1. orthorhombic AgPd₂Pt₅ (Amm2, orthorhombic): PBEsol average distance from Pd to its 12 nearest neighbors 2.776 angstrom